compound, space group, functional, result
TaMo3, "P4/nmm, tetragonal", DFT (r2SCAN), "electrons per atom (filled shells, Ta 5d) 3.8; band centre from the Fermi level (filled shells, Ta 5d) -2.49 eV; electrons per atom (filled shells, Mo 4d) 5.2; band centre from the Fermi level (filled shells, Mo 4d) -2.64 eV"
La2Pd6AuB, C2/m, DFT (r2SCAN), "electrons per atom (filled shells, La 5d) 1.9; band centre from the Fermi level (filled shells, La 5d) -2.83 eV; electrons per atom (filled shells, La 4f) 0.2; band centre from the Fermi level (filled shells, La 4f) -2.50 eV; electrons per atom (filled shells, Pd 4d) 9.2; band centre from the Fermi level (filled shells, Pd 4d) -3.13 eV"
Cs3Sm3ZrS8, "R-3m, rhombohedral", r2SCAN+rVV10, "electrons per atom (filled shells, Cs 5p) 6.0; band centre from the valence band top (filled shells, Cs 5p) -7.80 eV; electrons per atom (filled shells, Sm 5d) 1.8; electrons per atom (filled shells, Zr 4d) 2.5; electrons per atom (filled shells, S 3p) 4.9; band centre from the valence band top (filled shells, S 3p) -1.47 eV"
Y2Pd4ZnGa3, "P-4m2, tetragonal", DFT (r2SCAN), "electrons per atom (filled shells, Ga 4s) 1.2; band centre from the Fermi level (filled shells, Ga 4s) -6.83 eV; electrons per atom (filled shells, Ga 4p) 2.4; band centre from the Fermi level (filled shells, Ga 4p) -3.00 eV"
Ca2YPt2, "P4/mbm, tetragonal", DFT (r2SCAN), "electrons per atom (filled shells, Y 4d) 2.1; band centre from the Fermi level (filled shells, Y 4d) -2.10 eV; electrons per atom (filled shells, Pt 5d) 9.3; band centre from the Fermi level (filled shells, Pt 5d) -3.16 eV"
Ca2LaIr2, "Immm, orthorhombic", DFT (r2SCAN), "electrons per atom (filled shells, La 5d) 2.6; band centre from the Fermi level (filled shells, La 5d) -2.25 eV; electrons per atom (filled shells, La 4f) 0.3; band centre from the Fermi level (filled shells, La 4f) -1.48 eV; electrons per atom (filled shells, Ir 5d) 8.3; band centre from the Fermi level (filled shells, Ir 5d) -2.26 eV"
Ti3Pd2Cu, "Cmmm, orthorhombic", DFT (r2SCAN), "electrons per atom (filled shells, Ti 3d) 2.9; band centre from the Fermi level (filled shells, Ti 3d) -1.72 eV; electrons per atom (filled shells, Pd 4d) 9.2; band centre from the Fermi level (filled shells, Pd 4d) -3.92 eV; electrons per atom (filled shells, Cu 3d) 9.7; band centre from the Fermi level (filled shells, Cu 3d) -3.29 eV"
C11H10N2, "P-1, triclinic", r2SCAN+rVV10, "electrons per atom (filled shells, C 2p) 2.8; band centre from the valence band top (filled shells, C 2p) -4.55 eV; electrons per atom (filled shells, H 1s) 0.7; band centre from the valence band top (filled shells, H 1s) -5.51 eV; electrons per atom (filled shells, N 2p) 3.4; band centre from the valence band top (filled shells, N 2p) -5.11 eV"
Cs3PbNp3S8, "R-3m, rhombohedral", r2SCAN+rVV10, "electrons per atom (filled shells, Np 5f) 4.0; band centre from the Fermi level (filled shells, Np 5f) -1.22 eV; electrons per atom (filled shells, S 3p) 4.7; band centre from the Fermi level (filled shells, S 3p) -2.83 eV"
Sc2IrAuGa4, "Amm2, orthorhombic", DFT (r2SCAN), "electrons per atom (filled shells, Sc 3d) 1.8; band centre from the Fermi level (filled shells, Sc 3d) -2.08 eV; electrons per atom (filled shells, Ir 5d) 8.1; band centre from the Fermi level (filled shells, Ir 5d) -2.78 eV; electrons per atom (filled shells, Au 5d) 9.4; band centre from the Fermi level (filled shells, Au 5d) -5.78 eV"
C6H10Cl2N2, "C2/c, monoclinic", r2SCAN+rVV10, "electrons per atom (filled shells, C 2p) 2.8; band centre from the valence band top (filled shells, C 2p) -4.36 eV; electrons per atom (filled shells, H 1s) 0.6; band centre from the valence band top (filled shells, H 1s) -6.23 eV; electrons per atom (filled shells, N 2p) 3.9; band centre from the valence band top (filled shells, N 2p) -7.54 eV"
La3Al, "Pmmn, orthorhombic", DFT (r2SCAN), "electrons per atom (filled shells, La 5d) 2.3; band centre from the Fermi level (filled shells, La 5d) -1.18 eV; electrons per atom (filled shells, La 4f) 0.1; band centre from the Fermi level (filled shells, La 4f) -0.80 eV; electrons per atom (filled shells, Al 3p) 2.0; band centre from the Fermi level (filled shells, Al 3p) -1.39 eV"
C14H15BrO, P21, r2SCAN+rVV10, "electrons per atom (filled shells, Br 4p) 5.0; band centre from the valence band top (filled shells, Br 4p) -2.14 eV"
RbLiSiF6, "P312, trigonal", DFT (r2SCAN), "electrons per atom (filled shells, Rb 4p) 6.0; band centre from the valence band top (filled shells, Rb 4p) -6.26 eV; electrons per atom (filled shells, Si 3p) 0.6; band centre from the valence band top (filled shells, Si 3p) -3.75 eV; electrons per atom (filled shells, F 2p) 5.7; band centre from the valence band top (filled shells, F 2p) -1.67 eV"
V2O5 (divanadium pentoxide), "Cmcm, orthorhombic", r2SCAN+rVV10, "electrons per atom (filled shells, V 3d) 2.9; band centre from the valence band top (filled shells, V 3d) -2.86 eV; electrons per atom (filled shells, O 2p) 4.7; band centre from the valence band top (filled shells, O 2p) -1.98 eV"
K6CoS4, "P63mc, hexagonal", r2SCAN+rVV10, "electrons per atom (filled shells, K 3p) 6.0; band centre from the valence band top (filled shells, K 3p) -14.05 eV; electrons per atom (filled shells, Co 3d) 7.5; band centre from the valence band top (filled shells, Co 3d) -2.14 eV; electrons per atom (filled shells, S 3p) 5.3; band centre from the valence band top (filled shells, S 3p) -1.75 eV"
CaAu4Zn6, "P-6m2, hexagonal", DFT (r2SCAN), "electrons per atom (filled shells, Au 5d) 9.8; band centre from the Fermi level (filled shells, Au 5d) -5.10 eV; electrons per atom (filled shells, Zn 3d) 10; band centre from the Fermi level (filled shells, Zn 3d) -7.60 eV"
Pb3TeO6, R-3, DFT (r2SCAN), "electrons per atom (filled shells, Te 5p) 1.3; band centre from the valence band top (filled shells, Te 5p) -5.38 eV; electrons per atom (filled shells, O 2p) 5.0; band centre from the valence band top (filled shells, O 2p) -2.62 eV"
Ba2AuIn, "P21/m, monoclinic", DFT (r2SCAN), "electrons per atom (filled shells, In 5p) 3.2; band centre from the Fermi level (filled shells, In 5p) -1.35 eV"
C15H18N2O5, P-1, r2SCAN+rVV10, "electrons per atom (filled shells, C 2p) 2.7; band centre from the valence band top (filled shells, C 2p) -4.93 eV; electrons per atom (filled shells, H 1s) 0.6; band centre from the valence band top (filled shells, H 1s) -6.23 eV; electrons per atom (filled shells, O 2p) 4.8; band centre from the valence band top (filled shells, O 2p) -4.31 eV"
Y2MnC2, "Pnma, orthorhombic", DFT (r2SCAN), "electrons per atom (filled shells, Y 4d) 2.0; electrons per atom (filled shells, Mn 3d) 5.7; band centre from the Fermi level (filled shells, Mn 3d) -2.52 eV; electrons per atom (filled shells, C 2p) 3.3; band centre from the Fermi level (filled shells, C 2p) -3.09 eV"
Y4Ni3FeO12, "P-1, triclinic", r2SCAN+U, "electrons per atom (filled shells, O 2p) 5.0; band centre from the Fermi level (filled shells, O 2p) -3.05 eV"
Sr2Ir3Ga9, "C2/c, monoclinic", DFT (r2SCAN), "electrons per atom (filled shells, Ir 5d) 8.1; band centre from the Fermi level (filled shells, Ir 5d) -2.89 eV; electrons per atom (filled shells, Ga 4s) 1.1; band centre from the Fermi level (filled shells, Ga 4s) -6.60 eV; electrons per atom (filled shells, Ga 4p) 2.2; band centre from the Fermi level (filled shells, Ga 4p) -3.62 eV"
Sc6Rh5Sn, "Immm, orthorhombic", DFT (r2SCAN), "electrons per atom (filled shells, Sn 5p) 3.2; band centre from the Fermi level (filled shells, Sn 5p) -3.22 eV"
Ru(NH3)2(NO)Cl3, "P21/c, monoclinic", r2SCAN+rVV10, "electrons per atom (filled shells, H 1s) 0.4; band centre from the valence band top (filled shells, H 1s) -7.18 eV; electrons per atom (filled shells, Cl 3p) 5.5; band centre from the valence band top (filled shells, Cl 3p) -2.04 eV"
Nb4NiGe, "P4/mcc, tetragonal", DFT (r2SCAN), "electrons per atom (filled shells, Ge 4p) 2.9; band centre from the Fermi level (filled shells, Ge 4p) -3.88 eV"
HfCu5Au6, "Immm, orthorhombic", DFT (r2SCAN), "electrons per atom (filled shells, Hf 5d) 3.1; band centre from the Fermi level (filled shells, Hf 5d) -3.62 eV; electrons per atom (filled shells, Cu 3d) 9.8; band centre from the Fermi level (filled shells, Cu 3d) -2.67 eV; electrons per atom (filled shells, Au 5d) 9.7; band centre from the Fermi level (filled shells, Au 5d) -5.07 eV"
K2ErTmTe4, "P2/m, monoclinic", r2SCAN+rVV10, "electrons per atom (filled shells, Te 5p) 4.8; band centre from the valence band top (filled shells, Te 5p) -1.83 eV"
Y5Pt4, "Pnma, orthorhombic", DFT (r2SCAN), "electrons per atom (filled shells, Y 4d) 2.0; band centre from the Fermi level (filled shells, Y 4d) -2.70 eV; electrons per atom (filled shells, Pt 5d) 9.0; band centre from the Fermi level (filled shells, Pt 5d) -3.63 eV"
CmPSe4, "P-1, triclinic", r2SCAN+rVV10, "electrons per atom (filled shells, Cm 6d) 1.8; electrons per atom (filled shells, Cm 5f) 7.1; band centre from the valence band top (filled shells, Cm 5f) -2.83 eV; electrons per atom (filled shells, P 3p) 2.9; electrons per atom (filled shells, Se 4p) 4.4; band centre from the valence band top (filled shells, Se 4p) -2.22 eV"
Eu2Ge, Pnma, DFT (r2SCAN), "electrons per atom (filled shells, Eu 5d) 1.4; band centre from the Fermi level (filled shells, Eu 5d) -2.05 eV; electrons per atom (filled shells, Eu 4f) 6.9; band centre from the Fermi level (filled shells, Eu 4f) -0.43 eV; electrons per atom (filled shells, Ge 4s) 1.3; band centre from the Fermi level (filled shells, Ge 4s) -7.79 eV"
NpGe3, "Pm-3m, cubic", DFT (r2SCAN), "electrons per atom (filled shells, Ge 4p) 2.3; band centre from the Fermi level (filled shells, Ge 4p) -3.25 eV"